Task: estimate the ωB97M-V/SMD//B3LYP-D4 result for aqueous Sn-O scission with F⁻ as the etching species (Sn(OH)3-OSn(OH)3 cluster for SnO2) (4 extra explicit H2O, [etchant] = 1 M, incoming ligand coordinates to the metal first) (remark: this method missed its lab check; the change with temperature is unreliable; the metal has fewer neighbors than in many solids, so may react far more easily than its film; the metal may hold too few waters; ωB97M-V's barriers on metals are below measured ones; forms with a further bridge, which can be much lower, were left out).
Answer: Gibbs energy of activation at 80 °C taken as the largest increase from the reactants or any preceding minimum 56.8 kJ mol⁻¹ and common logarithm of the transition-state theory (TST) rate per bond per second in 1 molar etchant at 80 °C 4.5

Task: estimate the ωB97M-V/SMD//B3LYP-D4 result for the attack of aqueous HF that severs the Zn–O bond of Zn(OH)(H2O)2–OIn(OH)2(H2O) (a molecular model of indium, gallium, zinc or tin oxides such as IGZO or ITO) (3 extra explicit H2O, [etchant] = 1 M, incoming ligand coordinates to the metal first) (remark: this method missed its lab check; the change with temperature is unreliable; the metal has fewer neighbors than in many solids, so may react far more easily than its film; the metal may hold too few waters; ωB97M-V's barriers on metals are below measured ones; forms with a further bridge, which can be much lower, were left out).
Answer: Gibbs energy of activation at 80 °C taken as the largest increase from the reactants or any preceding minimum 36.4 kJ mol⁻¹

Task: estimate the ωB97M-V/SMD//B3LYP-D4 result for Sn–O bond cleavage in Sn(OH)2F-OSn(OH)3 (a cluster model of SnO2) by H3PO4 in aqueous solution (3 extra explicit H2O, [etchant] = 1 M, incoming ligand coordinates to the metal first) (remark: this method missed its lab check; the change with temperature is unreliable; rough, as its top isn't a saddle; the metal has fewer neighbors than in many solids, so may react far more easily than its film; the metal may hold too few waters; ωB97M-V's barriers on metals are below measured ones; forms with a further bridge, which can be much lower, were left out).
Answer: Gibbs energy of activation at 80 °C taken as the largest increase from the reactants or any preceding minimum 63.6 kJ mol⁻¹, common logarithm of the transition-state theory (TST) rate per bond per second in 1 molar etchant at 80 °C 3.5, Gibbs energy of activation at 160 °C taken as the largest increase from the reactants or any preceding minimum 63.8 kJ mol⁻¹ and common logarithm of the transition-state theory (TST) rate per bond per second in 1 molar etchant at 160 °C 5.3

Task: estimate the ωB97M-V/SMD//B3LYP-D4 result for Ge–Ge bond rupture on H₂O attack in aqueous medium (germanium represented by the cluster GeH2(GeH3)–GeH3) (direct pathway with no adduct intermediate, in pure water, 2 extra water molecules treated explicitly) (remark: this method missed its lab check; the change with temperature is unreliable; ωB97M-V's barriers for Ge and SiGe are far above those from measured etch rates).
Answer: Gibbs energy of activation at 80 °C taken as the largest increase from the reactants or any preceding minimum 184.1 kJ mol⁻¹, decadic logarithm of the Eyring–Polanyi rate per bond in s⁻¹ at 80 °C in neat water -14.4, Gibbs energy of activation at 160 °C taken as the largest increase from the reactants or any preceding minimum 196.8 kJ mol⁻¹ and decadic logarithm of the Eyring–Polanyi rate per bond in s⁻¹ at 160 °C in neat water -10.8

Q: What does ωB97M-V/SMD//B3LYP-D4 give for In–As bond oxidation in In(OH)2(H2O)-AsH2 (InAs cluster model) by aqueous Cl2 (3 additional explicit water molecules, 1 M etchant, stepwise oxidation) (remark: this method missed its lab check; the change with temperature is unreliable; another path, with a much lower barrier, may be taken instead; rough, as its top isn't a saddle; the metal has fewer neighbors than in many solids, so may react far more easily than its film; the metal may hold too few waters; ωB97M-V's barriers on metals are below measured ones)?
A: The Gibbs energy of activation at 80 °C taken as the largest increase from the reactants or any preceding minimum is 15.7 kJ mol⁻¹ and the common logarithm of the transition-state theory (TST) rate per bond per second in 1 molar etchant at 80 °C is 10.5.

Q: What does ωB97M-V/SMD//B3LYP-D4 give for the aqueous oxidation of the Si-Si bond of Si(SiH3)2F-SiH3 (a cluster model of silicon) by H2O2 with HCl (3 further explicit waters, etchant at 1 mol/L, its parts already together, one-step oxidation) (remark: this method missed its lab check; the change with temperature is unreliable)?
A: The Gibbs energy of activation at 80 °C taken as the largest increase from the reactants or any preceding minimum is 114.1 kJ mol⁻¹ and the log10 k (Eyring, per bond, k in s⁻¹, 80 °C, 1 M preassociated etchant) is -4.0.